formula; space group; theory; result; measured
triclinic CrV4O6; P1; DFT-HSE06; atomic volume 10.0 Å^3/atom; -
CsMn2Au4Zn2; C2/m; DFT-r2SCAN; total magnetic moment per atom 0.00 μ_B/atom; -
tetragonal YbBrF; P4/nmm; DFT-r2SCAN; enthalpy of formation -3.15 eV atom⁻¹; -
Mg2VN3; Cmc21; DFT-r2SCAN; "mass per unit volume 3.27 g cm⁻³; formation energy with respect to competing phases -120 meV atom⁻¹; cohesive energy Ec 4.90 eV atom⁻¹"; -
tetragonal Cs2CuAuBr6; I4/mmm; HSEsol; total magnetic moment per atom 0.00 μ_B/atom; -
hexagonal GaP3O9 (gallium metaphosphate); P-6c2; G₀W₀@r2SCAN, before the exciton; theoretical Eg (G0W0, no excitonic correction) 8.78 eV; -
monoclinic Co(OH)3; Cm; r2SCAN+U+rVV10; "mass per unit volume 3.66 g cm⁻³; formation energy with respect to competing phases 13 meV atom⁻¹"; Co(OH)3 (phase not stated): density = 4.46 g/cm³
gadolinium chromate(V) zircon; -; r2SCAN+U; bulk modulus B0 133 GPa; -
monoclinic Na4CoO3; Cc; DFT-r2SCAN; "transport spin polarization for the optimal current direction 0.0 %; largest altermagnetic band splitting 0.00 eV; avg. altermagnetic splitting ΔE_avg 0.000 eV; stabilization energy of the best altermagnetic state over the best non-altermagnetic state -0.8 meV per magnetic atom"; -
orthorhombic YFeCo; Imma; DFT-PBEsol; total magnetic moment per atom 0.91 μ_B/atom; -
tetragonal Li6RhBr8; I4/mmm; DFT-r2SCAN; "mass per unit volume 3.99 g cm⁻³; formation energy with respect to competing phases 45 meV atom⁻¹; cohesive energy Ec 3.16 eV atom⁻¹"; -
tetragonal Li4SiS4 (lithium orthothiosilicate); P4_2/nmc; TASK; theoretical TASK band gap indirectness (E_dir − Eg) 0.03 eV; -